First-principles data

formula & space group & system & theory & remark & E$_{vac}$ − E$_{CBM}$ [eV] \\
\hline
CrGe$_2$F$_6$ & P$\bar{1}$ & isolated sheet, 1 layer & BEEF-vdW & - & 3.15 \\
lutetium silver telluride LuAgTe$_2$ & P$\bar{4}$2$_1$m & (001) surface plane, 9.2 Å film & PBEsol & - & 3.66 \\
Cd$_2$SeTe & Pmn2$_1$ & (100) surface plane, 8.9 Å film & TPSS & - & 3.96 \\
CdHgZnS3 & P21 & (100) surface, 6.0 Å film & PBEsol & - & 4.01 \\
strontium calcium iodide Sr$_2$CaI$_6$ & - & $\mathrm{V_{Ca}}^{×}$ defect in a sheet, 45-atom cell & HISS & - & 5.58 \\
Y$_2$Ge$_3$N$_4$O$_3$ & - & (100)-oriented film, about 8 Å thick (on the ordered crystal's own axes) & HSE06 & - & 3.37 \\
SbS$_2$ & - & $\mathrm{Te_{S}}$ defect (next to 1 Sb) in a sheet, 1 in 20 & HSE06 & doubtful: the cells may differ in a second way, such as a distortion that only some of them made, so their differences needn't come from the stated change & 3.16 \\
SnGe$_4$Si & I$\bar{4}$m2 & (100) surface plane, 4.1 Å film, hydrogen-capped & LAK & - & 2.94 \\
Ge$_3$Si & Pmc2$_1$ & (010) surface plane, 20.6 Å film, hydrogen-capped & HSE06 & - & 3.42 \\
Al$_4$InN$_2$P$_3$ & R3m & (11$\bar{2}$0) surface plane, 3.6 Å film & PBEsol & - & 3.72 \\
InGa3Se3S & Pm & sheet, 2 layers & HSE06+D3 & doubtful & 3.60 \\
BiIn3Se6 & P21/m & (010) surface, 6.2 Å film & LDA & - & 4.96 \\
strontium magnesium bismuth iodide SrMgBiI & R$\bar{3}$m & isolated sheet, 2 layers & r2SCAN+D3(BJ) & - & 3.45 \\
Rb2NaLaF6 & I4/m & (100) surface, 6.3 Å film & r2SCAN & - & 1.06 \\
LaPtBi (lanthanum platinum bismuthide) & P6$_3$mc & (11$\bar{2}$0) surface plane, 7.1 Å film & HSE06 & - & 3.56 \\
SrCaSn & F-43m & (110) surface, 8.2 Å film & TASK & - & 1.89 \\